Q: What does HSE06 on r²SCAN geometries give for an O atom (bonded to 2 In and 1 Ga; 3.15 Å from the defect) at an O vacancy (charge +2; the missing O was bonded to 2 In, 1 Ga and 1 Zn; nearest metals Zn at 2.0 Å, Ga at 2.4 Å, In at 2.4 Å, In at 2.4 Å and Zn at 3.2 Å) in amorphous mixed oxide of indium, gallium and zinc in the atomic proportions 2:1:2 (remark: such values missed their lab check; a learned potential made the glass; includes a lasting rearrangement of the glass)?
A: The quadrupole coupling C_Q of ¹⁷O is 5.57 MHz.

Task: estimate the LAK on r²SCAN geometries result for an O atom (bonded to 1 In and 2 Zn; 3.22 Å from the defect) at an O vacancy (charge 0; the missing O was bonded to 2 In and 1 Ga; nearest metals In at 1.7 Å, Ga at 1.7 Å, In at 1.8 Å, Zn at 3.4 Å and In at 3.8 Å) in amorphous InGaZnO4 of low density (4.75 g/cm³) (remark: such values missed their lab check; a learned potential made the glass).
Answer: quadrupole coupling C_Q of ¹⁷O 4.17 MHz

Q: What does HSE06 on r²SCAN geometries give for an O atom (bonded to 3 In and 1 Ga; 3.32 Å from the defect) at interstitial H (charge -1; as H on metal; nearest metals In at 1.8 Å, In at 2.7 Å, In at 2.7 Å, In at 3.1 Å and In at 3.1 Å) in amorphous In-Ga-Zn oxide (In:Ga:Zn = 10:1:1) (remark: such values missed their lab check; a learned potential made the glass; usually not the lowest form at this charge)?
A: The quadrupole coupling C_Q of ¹⁷O is 2.11 MHz.

Task: estimate the LAK on r²SCAN geometries result for an O atom (bonded to 3 Ga; 3.56 Å from the defect) at an O vacancy holding one H (charge +1; as H on metal; the missing O was bonded to 2 Ga and 1 Zn; nearest metals Ga at 2.0 Å, Ga at 2.0 Å, Zn at 2.9 Å, Ga at 3.2 Å and Ga at 3.3 Å) in amorphous In-Ga-Zn oxide (In:Ga:Zn = 1:3:2) (remark: such values missed their lab check; a learned potential made the glass).
Answer: quadrupole coupling C_Q of ¹⁷O 5.90 MHz

Task: estimate the r2SCAN result for an O atom (bonded to 3 In and 1 Zn at 2.06 to 2.20 Å) in amorphous mixed oxide of indium, gallium and zinc in the atomic proportions 5:1:6 (undefected host, quenched structure no. 2) (remark: such values missed their lab check; a learned potential made the glass).
Answer: quadrupole coupling C_Q of ¹⁷O -1.94 MHz and field-gradient asymmetry η 0.55

Task: estimate the LAK on r²SCAN geometries result for an O atom (bonded to 2 In and 2 Zn; to 3 In and 2 Zn without the defect; 2.69 Å from the defect) at an O vacancy (charge +2; the missing O was bonded to 1 In and 2 Zn; nearest metals Zn at 2.2 Å, Zn at 2.3 Å, In at 2.4 Å, Zn at 3.1 Å and In at 3.1 Å) in amorphous mixed oxide of indium, gallium and zinc in the atomic proportions 2:1:3 (remark: such values missed their lab check; a learned potential made the glass).
Answer: quadrupole coupling C_Q of ¹⁷O -2.22 MHz

Task: estimate the r2SCAN result for an O atom (bonded to 3 In; 3.97 Å from the defect) at interstitial H (charge +1; as a hydroxyl; nearest metals Ga at 2.4 Å, In at 2.4 Å, Ga at 2.6 Å, Ga at 2.6 Å and In at 2.8 Å) in non-crystalline In-Ga oxide of metal composition In:Ga = 2:1 (remark: such values missed their lab check; a learned potential made the glass; includes a lasting rearrangement of the glass).
Answer: quadrupole coupling C_Q of ¹⁷O -3.66 MHz and field-gradient asymmetry η 0.78

Q: What does HSE06 on r²SCAN geometries give for an O atom (bonded to 3 In; 2.77 Å from the defect) at an O vacancy holding one H (charge +1; as H on metal; the missing O was bonded to 3 In and 1 Zn; nearest metals In at 2.0 Å, In at 2.2 Å, Zn at 2.2 Å, In at 2.7 Å and In at 3.5 Å) in amorphous mixed oxide of indium, gallium and zinc in the atomic proportions 5:1:3 (remark: such values missed their lab check; a learned potential made the glass)?
A: The quadrupole coupling C_Q of ¹⁷O is 5.32 MHz.

Task: estimate the r2SCAN result for an O atom (bonded to 2 In, 1 Ga and 1 Zn; 3.28 Å from the defect) at interstitial H (charge -1; as a hydroxyl; nearest metals In at 2.3 Å, Zn at 2.5 Å, In at 2.6 Å, Zn at 2.8 Å and In at 2.9 Å) in amorphous In-Ga-Zn oxide (In:Ga:Zn = 4:2:3) (remark: such values missed their lab check; a learned potential made the glass; metals trap two of the electrons, and in HSE06 such forms are almost never as stable as charge +1; includes a lasting rearrangement of the glass; the sign means little, as η is near 1).
Answer: quadrupole coupling C_Q of ¹⁷O -2.09 MHz and field-gradient asymmetry η 0.93

Q: What does LAK on r²SCAN geometries give for an O atom (bonded to 1 In and 2 Ga; 2.69 Å from the defect) at an O vacancy holding one H (charge +1; as H on metal; the missing O was bonded to 3 In and 1 Ga; nearest metals In at 2.0 Å, In at 2.2 Å, In at 2.3 Å, Ga at 2.9 Å and In at 3.7 Å) in non-crystalline In-Ga oxide of metal composition In:Ga = 3:1 (remark: such values missed their lab check; a learned potential made the glass)?
A: The quadrupole coupling C_Q of ¹⁷O is 6.07 MHz.

Task: estimate the r²SCAN with semicore states result for an O atom (bonded to 3 In at 2.08 to 2.14 Å) in amorphous In-Ga-Zn oxide (In:Ga:Zn = 2:1:1) (defect-free, quenched sample 1) (remark: such values missed their lab check; a learned potential made the glass).
Answer: quadrupole coupling C_Q of ¹⁷O 5.42 MHz

Q: What does r2SCAN give for an O atom (bonded to 2 Ga and 1 Zn at 1.87 to 1.91 Å) in non-crystalline Ga-Zn oxide of metal composition Ga:Zn = 2:1 (undefected host, quenched structure no. 2) (remark: such values missed their lab check; a learned potential made the glass)?
A: The quadrupole coupling C_Q of ¹⁷O is 5.22 MHz and the field-gradient asymmetry η is 0.47.

Q: What does LAK on r²SCAN geometries give for an O atom (bonded to 4 Zn; 2.54 Å from the defect) at interstitial H (charge -1; as H on metal; nearest metals Zn at 1.6 Å, Zn at 1.9 Å, Zn at 2.4 Å, Zn at 2.4 Å and Zn at 2.9 Å) in amorphous In-Zn oxide (In:Zn = 1:5) (remark: such values missed their lab check; a learned potential made the glass; usually not the lowest form at this charge)?
A: The quadrupole coupling C_Q of ¹⁷O is 2.66 MHz.

Q: What does r2SCAN give for an O atom (bonded to 2 In and 1 Zn; 2.72 Å from the defect) at an O vacancy holding two H (charge 0; as two H on metals; the missing O was bonded to 2 In, 1 Ga and 1 Zn; nearest metals In at 2.1 Å, In at 2.1 Å, Ga at 2.3 Å, Zn at 2.8 Å and Ga at 3.3 Å) in amorphous mixed oxide of indium, gallium and zinc in the atomic proportions 3:1:2 (remark: such values missed their lab check; a learned potential made the glass; includes a lasting rearrangement of the glass)?
A: The quadrupole coupling C_Q of ¹⁷O is 3.18 MHz and the field-gradient asymmetry η is 0.77.

Task: estimate the HSE06 on r²SCAN geometries result for an O atom (bonded to 2 In and 1 Ga; 3.18 Å from the defect) at interstitial H (charge -1; as H on metal; nearest metals Ga at 1.6 Å, Ga at 2.9 Å, Ga at 3.1 Å, In at 3.2 Å and In at 3.2 Å) in amorphous mixed oxide of indium, gallium and zinc in the atomic proportions 1:4:1 (remark: such values missed their lab check; a learned potential made the glass; usually not the lowest form at this charge; includes a lasting rearrangement of the glass).
Answer: quadrupole coupling C_Q of ¹⁷O 4.55 MHz

Q: What does HSE06 on r²SCAN geometries give for an O atom (bonded to 2 Ga; 3.86 Å from the defect) at an O vacancy holding two H (charge +2; as one H on metal and a hydroxyl; the missing O was bonded to 3 In and 1 Ga; nearest metals Ga at 1.7 Å, In at 2.3 Å, In at 2.6 Å, In at 2.9 Å and In at 3.3 Å) in amorphous mixed oxide of indium, gallium and zinc in the atomic proportions 3:1:1 (remark: such values missed their lab check; a learned potential made the glass)?
A: The quadrupole coupling C_Q of ¹⁷O is 5.00 MHz.

Q: What does r²SCAN with semicore states give for an O atom (bonded to 3 In at 2.07 to 2.15 Å) in non-crystalline In-Zn oxide of metal composition In:Zn = 2:1 (undefected host, quenched structure no. 1) (remark: such values missed their lab check; a learned potential made the glass)?
A: The quadrupole coupling C_Q of ¹⁷O is 2.72 MHz.